DFT results

With r²SCAN, we obtain for Y8AgSc7O16(O2)8 (Cm) (remark: the magnetic order is undecided) a magnetic moment of 0.04 μB/atom. Calculations on Cd6(SH)S5Cl (Pmc2_1) with HSE06+D3 yield a magnetic moment of 0.00 μB/atom. With r²SCAN, we obtain for Sr8Ag3Te10 (P-3m1) a magnetic moment of 0.00 μB/atom. With r²SCAN, we obtain for EuBO3 (R-3c) a magnetic moment of 1.20 μB/atom. Calculations on Ba4NiO6 (R-3c) with r2SCAN+rVV10 yield a magnetic moment of 0.00 μB/atom. Calculations on PbY2WO7 (Cmcm) with r²SCAN yield a magnetic moment of 0.00 μB/atom. Calculations on Ga4SnO8 (C2/m) with r2SCANh yield a magnetic moment of 0.00 μB/atom. With r2SCAN+U, we obtain for MgNiCrO4 (P4122) (remark: the magnetic order is undecided) a magnetic moment of 0.00 μB/atom. With r²SCAN, we obtain for CsLa12Zn6Ge5AsO13 (P2_1/m) a magnetic moment of 0.00 μB/atom. With r²SCAN, we obtain for LiBaAlTe3 (Cmcm) a magnetic moment of 0.00 μB/atom. Calculations on Y3As2Se (Immm) with r²SCAN yield a magnetic moment of 0.00 μB/atom. Calculations on GeAs2O7 (P2_1/c) with r²SCAN yield a magnetic moment of 0.00 μB/atom.